{"compound": "ZrTiPd", "space_group": "Cmcm", "method": "HSE06", "formation energy [eV per atom]": -0.50}
{"compound": "Ti₂TaZrN₄", "space_group": "I4/mmm", "method": "r2SCAN", "formation energy [eV per atom]": -1.69}
{"compound": "K₂TiCl₂I₄", "space_group": "C2/m", "method": "PBEsol", "formation energy [eV per atom]": -1.46}
{"compound": "ordered Ga₀.₆Al₀.₄P₀.₂As₀.₈", "space_group": "R3m", "method": "AM05", "remark": "doubtful: it includes the strain energy of another functional's geometry", "formation energy [eV per atom]": -0.37}
{"compound": "CdIrF6", "space_group": "R-3", "method": "SCAN+rVV10", "remark": "doubtful: it includes the strain energy of another functional's geometry", "formation energy [eV per atom]": -1.92}
{"compound": "Ti2Bi5O12", "space_group": "C2/m", "method": "r2SCAN+rVV10", "formation energy [eV per atom]": -1.93}
{"compound": "Au2Ag3", "space_group": "C2/m", "method": "r2SCAN", "formation energy [eV per atom]": -0.07}
{"compound": "ordered Mg₂RhSn₀.₅Ge₀.₅", "space_group": "P-6m2", "method": "OFR2", "formation energy [eV per atom]": -0.43}